Computed values

La3Pt2Zn4 intermetallic (space group C2/m, #12)
functional: HSE06
D(E) averaged from about 0.4 eV below to about 0.4 eV above EF: 0.606 states/eV per atom

La3InO3 (lanthanum indium oxide) (space group C2/m, #12), V(La)^{0} center (site 1 of 3), 28-atom host supercell
functional: BEEF-vdW
remark: doubtful
D(E) averaged from about 0.4 eV below to about 0.4 eV above EF: 0.403 states/eV per atom

Y4Rh3Pt intermetallic (space group P4/mmm, #123), Pd(Pt) center, 1 in every 4 substituted
functional: r²SCAN
D(E) averaged from about 0.4 eV below to about 0.4 eV above EF: 0.468 states/eV per atom

Cs2CaSe2 (cesium calcium selenide) (space group Ibam, #72)
functional: HSE06
mean atomic volume: 43 A^3/atom

Ba5Pd2Bi (space group Fmmm), neutral Bi-on-Pd antisite, 32-atom cell
functional: r2SCAN+SOC
D(E) averaged from about 0.4 eV below to about 0.4 eV above EF: 0.750 states/eV per atom

Ba5AgZn4 (space group P4/mmm)
functional: r²SCAN
lattice constant a: 4.087 angstrom
lattice parameter c: 20.35 angstrom
calculated density: 5.157 g/cm3
average nearest-neighbor distance: 3.530 angstrom
shortest interatomic distance: 3.524 angstrom

YRuSi (yttrium ruthenium silicide) (space group P4/nmm, #129), (100) facet, 18.7 Å thick film
functional: OFR2
work function Φ: 3.7 eV

Ag3Cu7 intermetallic (space group R-3m, #166)
functional: GAM
D(E) averaged from about 0.4 eV below to about 0.4 eV above EF: 0.276 states/eV per atom